{"formula": "CsRb2YI6", "sg": "R3", "xc": "PBEsol", "formation energy from the elements [eV atom⁻¹]": -1.66}
{"formula": "LaZnAsN", "sg": "R3m", "xc": "MACE-MPA-0 (machine-learned potential)", "remark": "doubtful: it relaxed to a cell whose proportions differ from the given one's by over 8%; without LO-TO splitting", "top zone-centre optical mode [cm⁻¹]": 494}
{"formula": "RbAgGaF5", "sg": "Pmmm, orthorhombic", "case": "on the lattice of RbKGaF5", "xc": "r2SCAN", "min. optical phonon freq. at Γ (imag. as negative) [cm⁻¹]": -51.87, "average high-frequency dielectric constant": 2.120, "mean long-wavelength refractive index": 1.456}
{"formula": "SnPbGe2Si8", "sg": "P1, triclinic", "xc": "LDA", "remark": "doubtful: the gap is so narrow that the bands may be crossed or inverted", "theoretical band gap [eV]": 0.12}